VScCl₆ [P3̄1c] was studied in r²SCAN, where its compression modulus equals 12 GPa.
Within perturbation theory for the Raman spectrum (r2SCAN, on rev-vdW-DF2's modes), InAsS [Pnma] is found to have a dS/dΩ of the strongest Raman line with ω > 50 cm⁻¹ of 7110.8 10⁻⁹ per cm and steradian, a total Raman scattering efficiency above 50 cm⁻¹ (excluding LO modes) of 33232.0 10⁻⁹ per cm and steradian and an area fraction of the strongest peak in the Raman spectrum of 21 %.
Within r²SCAN, Zr₄YN₅ [I4/m] is found to have a r2SCAN resistivity of a square wire of width 8 nm at 300 K, including any spin-orbit correction of 24.7 μΩ-cm, a Drude momentum relaxation time of electrons at 300 K in r2SCAN, with any spin-orbit coupling correction included of 5.3 fs, a ρph(77 K) from Ziman's formula (r2SCAN, with any SOC correction) of 1.65 μΩ-cm, a plasma energy ħω_p calculated with r2SCAN, including any SOC shift of 7.08 eV, a temperature coefficient of the phonon-limited resistivity at 300 K (r2SCAN, with any spin-orbit correction) of 0.430 % per K and a maximum-to-minimum directional resistivity ratio from r2SCAN with any spin-orbit coupling correction of 1.08.
Within r²SCAN, spinel ZnGa2O4 [Fd-3m] is found to have an E_form of -2.01 eV per atom.
Within r²SCAN, W₅Ge₃ [I4/mcm] is found to have a volume of 15.1 A^3/atom.
Pd₄Mn [I4/m] was studied in r²SCAN, where its crystal density equals 10.71 g/cm³, its energy above the convex hull of competing phases equals 9 meV atom⁻¹, its cohesive energy equals 4.22 eV per atom and its electronic density of states at the Fermi level N(EF) equals 0.97 per eV per atom.
Na3AgS2 [R-3c] was studied in HSE06, where its calculated smallest direct gap equals 3.72 eV, its crystal density equals 2.84 g/cm³ and its energy above the convex hull of competing phases equals 38 meV atom⁻¹.
Within G0W0@r2SCAN, Ta₃Ca₂Na₂O₁₀ [I4/mmm] is found to have a G0W0/r2SCAN relative band narrowing at EF of -8 %, an occupied band width W_occ (G0W0 starting from r²SCAN) of 1.28 eV and a G_0W_0(r²SCAN) QP spectral weight Z at the Fermi energy of 0.608.
When Mg2GeO4 (spinel, Fd-3m) is measured, the optical gap is 5.1 eV (film, spectroscopic ellipsometry). Within r2SCAN0, gamma-Mg₂GeO₄ is found to have a calculated band gap of 6.70 eV.
Within HSE06, Ti₂MnS₆ [P3̄1m] is found to have a calculated band gap of 0.73 eV.
alpha-Zr [P6₃/mmc] was studied in r²SCAN, where its total magnetic moment per atom equals 0.00 μB per atom.
Within Meep, on r2SCAN, PbTe₂ [P3̄m1] is found to have a WGP extinction ratio at 365 nm of 19.4 dB and an optical transmission through the wire-grid polarizer (WGP) at 365 nm of 67 %.
Mg3SeS2 [Cc] was studied in fully quasi-harmonic phonons in HSE06 (with r2SCAN's k-mesh correction), where its directionally averaged coefficient of linear thermal expansion at 300 K from HSE06 within the full quasiharmonic approximation equals 5.8 ppm/°C.
Mo₃Ca₂O₈ [P1̄] was studied in r2SCAN+U, where its frequency of the lowest Γ-point optical mode equals 131 cm⁻¹.
Within r2SCAN+rVV10, the NbCl₄ (111̄) surface [C2/m] is found to have a surface energy per unit area of 0.30 J/m^2.
Within a photodiode's simulation (drift-diffusion, with HSE06's gap and carriers and r2SCAN+rVV10's spectrum), SnGa₄Sb₂Se [I4̄2m] is found to have a photodiode cut-off frequency of 91.57 GHz, a bandwidth-efficiency product (BEP) of 82.59 GHz, a saturation current density J_sat of 34049.1 A/cm² and a quantum efficiency η at λ = 940 nm of 90 %.
Within Boltzmann equation in the hybrid HSE06, InMg₂N [P6₃/mmc] (remark: without scattering by electrons; metallic, and in good metals electrons carry most of the heat; the lattice part leaves out scattering by electrons, so may be too high) is found to have a charge-carrier thermal conductivity LσT at 300 K calculated with r²SCAN of 18.00 W/(m K), a κph anisotropy ratio (max/min, 300 K, HSE06-BTE) of 4.86, a κL along the lowest-κ direction at 300 K (HSE06, BTE) of 1.97 W/(m K) and an orientationally averaged κph at T = 300 K from the BTE with HSE06 force constants of 7.05 W/(m K).
chalcopyrite CuBSe₂ (temperature: 300, mass of: B, mass: 1.0) was studied in Boltzmann equation in r2SCAN, with B's mass set to 1, where its Tr(κph)/3 at T = 300 K from the phonon Boltzmann equation at the r2SCAN level, with one atomic species assigned a different mass equals 7.64 W/(m K), its largest principal value of the r2SCAN BTE lattice thermal conductivity tensor at 300 K with the mass of one element artificially altered equals 8.50 W/(m K), its r2SCAN BTE phonon thermal conductivity κph in the direction of poorest heat conduction at 300 K, with one element assigned a different mass equals 7.22 W/(m K), its κL,max/κL,min at 300 K (r²SCAN, BTE, mass of one element modified) equals 1.18, its direction-averaged κL at 300 K without isotope scattering (r2SCAN phonon BTE, modified atomic mass for one element) equals 7.76 W/(m K) and its mean phonon Γ/ω at 300 K (r2SCAN BTE, atomic mass of one species altered) equals 1.51 %.
Al₂C₃N₆ [R3̄c] was studied in Boltzmann equation in r2SCAN, where its proportion of κL due to wave-like phonon tunnelling at 300 K (Boltzmann equation, r2SCAN) equals 4.76 %, its lattice thermal conductivity anisotropy ratio κ_max/κ_min at 300 K (BTE, r2SCAN) equals 1.50, its 300 K lattice thermal conductivity (LTC) in the lowest-κ direction from r2SCAN Boltzmann transport calculations equals 12.59 W/(m K), its mode-averaged phonon linewidth normalized by frequency at 300 K with the r2SCAN meta-GGA equals 1.1 % and its average κL (r2SCAN, 300 K) equals 14.68 W/(m K).
ErBO3 [C2/c] was studied in r2SCAN+rVV10, where its crystal density equals 7.14 g/cm³ and its energy above the convex hull of competing phases equals -53 meV atom⁻¹.
Within HSE06+D3, InCu₂Se₃ [Cc] is found to have a crystal density of 5.99 g/cm³ and an energy above the convex hull of competing phases of 50 meV atom⁻¹.
Within r²SCAN, W₂Ti₂C₃ [C2/m] is found to have a compression modulus of 262 GPa.
Within isotropic Eliashberg theory in r2SCAN, Ti₄CN₃ [R3̄m] is found to have an isotropic Eliashberg Tc (r2SCAN) of 5.9 K.
schiavinatoite (NbBO₄) was studied in r²SCAN, where its shear modulus of elasticity equals 158 GPa and its tensile modulus equals 399 GPa.
Zn₃PtBa₄ [Pmm2] was studied in r²SCAN, where its volume equals 34.0 A^3/atom.
Within r²SCAN, LiGaO2 [Pna21] is found to have a phonon thermal conductivity κph in the direction where it is highest, from the Boltzmann equation with r2SCAN at 300 K of 23.24 W/(m K).
Within r²SCAN, the ordered Cd₀.₂₅Zn₀.₇₅O (112̄0) surface [P3m1] is found to have an E_vac − E_VBM of 5.88 eV.
the Al₆Fe₆Hf (101) surface [Immm] was studied in r²SCAN, where its surface energy per unit area equals 2.18 J/m^2.
As2S5 [Fdd2] was studied in HSE06, where its calculated smallest direct gap equals 2.48 eV.
Within r²SCAN, CrInTeO₆ [P3̄1c] is found to have an E_form of -1.72 eV per atom.
Y₃Se₄ [Cmmm] was studied in r²SCAN, where its crystal density equals 5.12 g/cm³, its energy above the convex hull of competing phases equals -2 meV atom⁻¹, its cohesive energy equals 5.38 eV per atom and its electronic density of states at the Fermi level N(EF) equals 0.25 per eV per atom.
Within r2SCAN+rVV10, the (101) surface of AgInSeS [I212121] is found to have a surface energy per unit area of 0.51 J/m^2.